pyridine adsorbed on fluorinated monoclinic HfO2(001), with 7.6 bridging F per nm², coverage 0.95 per nm², intact
functional: r2SCAN+rVV10
remark: not checked against measurements; one of several forms of this termination; the surface is metastable, as it has a lower form
Ead (negative values indicate attraction to the surface): -1.62 eV

TDMAH adsorbed on clean Ti(0001), molecular adsorption, coverage 0.84 nm⁻²
functional: vdW-DF2
remark: the same calculation in r2SCAN+rVV10 missed its lab check; may include a change of the slab's magnetic state; at best metastable, as a reacted form is lower in r2SCAN+rVV10
Ead (negative values indicate attraction to the surface): -2.29 eV

SbEt3 adsorbed on α-cristobalite SiO2(101) with 4.9 single silanols per nm², molecular adsorption, coverage 0.61 nm⁻²
functional: r2SCAN+rVV10
remark: this method missed its lab check
Ead (negative values indicate attraction to the surface): -0.67 eV

CH3CH2CH2CH3 adsorbed on the Al-terminated RuAl(100) surface
functional: r2SCAN+rVV10//rev-vdW-DF2
remark: the same calculation in rev-vdW-DF2 missed its lab check
adsorption energy, with more negative values meaning stronger binding: -0.39 eV
E_form using CH4 gas and H2 gas as references: 1.83 eV

F* on Mo(110) with 10.7 pre-adsorbed C* per nm², slab area 1.12 × 10⁻¹⁴ cm² per cell
functional: optB88-vdW//rev-vdW-DF2
remark: the same calculation in rev-vdW-DF2 missed its lab check on clean surfaces; the surface itself rearranges; the layer rearranges into a lower form than its reference; may include a further rebuilding of the surface
adsorption energy, with more negative values meaning stronger binding: -5.66 eV
ΔE_ads relative to the clean surface (positive = weaker adsorption): -0.48 eV

CH4 adsorbed on the Al/Ni termination of NiAl(110)
functional: optB88-vdW//rev-vdW-DF2
remark: the same calculation in rev-vdW-DF2 missed its lab check
adsorption energy, with more negative values meaning stronger binding: -0.15 eV

acetylacetone (enol) adsorbed on bare α-Al2O3(0001), molecular adsorption, coverage 0.73 nm⁻²
functional: rev-vdW-DF2//r2SCAN+rVV10
remark: at best metastable, as a reacted form is lower in r2SCAN+rVV10
Ead (negative values indicate attraction to the surface): -1.85 eV

butanal adsorbed on bare Cu2O(111), molecular adsorption, coverage 0.81 nm⁻²
functional: HSE06-D3//r2SCAN+rVV10
Ead (negative values indicate attraction to the surface): -1.35 eV

BF3 on p(2×2)-O/Ir(111), 0.25 ML O in fcc hollows, molecular adsorption, coverage 0.98 nm⁻²
functional: r2SCAN+rVV10
remark: not checked against measurements; a bond of the surface opens
Ead (negative values indicate attraction to the surface): -0.51 eV

Si(100)-(2×1) with one OH and one H on each dimer (OH all on the same side of the row) and adsorbed GeH4, molecular adsorption, coverage 0.85 nm⁻²
functional: HSE06-D3//r2SCAN+rVV10
remark: not checked against measurements
Ead (negative values indicate attraction to the surface): -0.32 eV

Mo(NtBu)2(NMe2)2 adsorbed on TiN(111), with a full layer of NH in the places of the next N, coverage 0.68 per nm², intact
functional: r2SCAN+rVV10
remark: not checked against measurements; an idealized termination
Ead (negative values indicate attraction to the surface): -0.97 eV

SiH2Cl2 adsorbed on Ge(100)-(2×1), with one H on each dimer atom, coverage 0.78 per nm², intact
functional: ωB97M-V//r2SCAN+rVV10
remark: not checked against measurements
Ead (negative values indicate attraction to the surface): -0.41 eV

CH3I adsorbed on Ru(0001)
functional: rev-vdW-DF2
remark: this method missed its lab check
adsorption energy, with more negative values meaning stronger binding: -1.30 eV
formation energy E_f with respect to gaseous CH4, HI and H2: -0.64 eV

CO adsorbed on Co/Si-terminated CoSi(100) precovered with 9.4 SiCl per nm², 1.17 nm² cell
functional: r2SCAN+rVV10//rev-vdW-DF2
remark: the same calculation in rev-vdW-DF2 missed its lab check on clean surfaces; the layer rearranges into a higher form than its reference, and a lower one may exist; the slab's lower magnetic state isn't used
adsorption energy, with more negative values meaning stronger binding: -0.26 eV
ΔE_ads relative to the clean surface (positive = weaker adsorption): 2.01 eV

Ga(NEt2)3 adsorbed on bare Cu(111), molecular adsorption, coverage 0.67 nm⁻²
functional: rev-vdW-DF2
remark: the same calculation in r2SCAN+rVV10 missed its lab check; counts from the monomer, though the vapour can be largely dimers
Ead (negative values indicate attraction to the surface): -1.67 eV

SiCl4 on bare tetragonal rutile SnO2(110), molecular adsorption, coverage 0.78 nm⁻²
functional: rev-vdW-DF2//r2SCAN+rVV10
remark: not checked against measurements; depends on the slab's thickness; at best metastable, as a reacted form is lower in r2SCAN+rVV10
Ead (negative values indicate attraction to the surface): -0.70 eV

Hf(CH3)2Cp2 adsorbed on Hf/N-terminated HfN(100)
functional: r2SCAN+rVV10//rev-vdW-DF2
remark: the same calculation in rev-vdW-DF2 missed its lab check; the program warned about an electronic state
adsorption energy, with more negative values meaning stronger binding: -1.33 eV
energy of formation from Hf(s), CH4(g) and H2(g): 10.87 eV

atomic H adsorbed on GaAs(110), with one OH on each top Ga and one H on each top As, coverage of 0.74 nm⁻²
functional: ωB97M-V//r2SCAN+rVV10
remark: not checked against measurements; the surface is metastable, as it has a lower form; at best metastable, as a reacted form is lower in r2SCAN+rVV10; a bond of the surface opens
Ead (negative values indicate attraction to the surface): -0.52 eV
ΔE_ads relative to ½ H2(g): 1.83 eV

SiH3F adsorbed on Ni/Si-terminated NiSi(111)
functional: optB88-vdW//rev-vdW-DF2
remark: the same calculation in rev-vdW-DF2 missed its lab check
adsorption energy, with more negative values meaning stronger binding: -0.34 eV
formation energy E_f with respect to gaseous HF, SiH4 and H2: -1.51 eV

Ti(NMe2)4 adsorbed on bare β-Ga2O3(010), coverage 0.73 per nm², intact
functional: RPBE-D3//r2SCAN+rVV10
remark: not checked against measurements; partly dissociated, with a bond stretched by over 18%; the surface is metastable, as it has a lower form; a bond of the surface opens
Ead (negative values indicate attraction to the surface): -4.30 eV

SiH(NMe2)3 adsorbed on Si0.5Ge0.5(100)-(2×1), with one H on each dimer atom, coverage 0.82 per nm², intact
functional: ωB97M-V//r2SCAN+rVV10
remark: not checked against measurements; one random arrangement of the alloy
Ead (negative values indicate attraction to the surface): -0.73 eV

adsorbed O2 on tetragonal MoSi2(112) (Si termination, 12.1 O/nm² preadsorbed), slab area 1.24 × 10⁻¹⁴ cm² per cell
functional: rev-vdW-DF2
remark: this method missed its lab check on clean surfaces; the surface itself rearranges; it may split as it lands; the layer has a lower arrangement that the search missed; may include a further rebuilding of the surface
adsorption energy, with more negative values meaning stronger binding: -2.92 eV

trimethyl(pyrrolidino)silane adsorbed on bare θ-TaN(0001), ending in Ta, molecular adsorption, coverage 1.12 nm⁻²
functional: r2SCAN+rVV10
remark: this method missed its lab check; the surface is metastable, as it has a lower form; at best metastable, as a reacted form is lower in r2SCAN+rVV10
Ead (negative values indicate attraction to the surface): -1.28 eV

SiCl4 adsorbed on diamond(100)-(2×1) with one H on each dimer atom, molecular adsorption, coverage 0.99 nm⁻²
functional: ωB97M-V//r2SCAN+rVV10
remark: not checked against measurements
Ead (negative values indicate attraction to the surface): -0.42 eV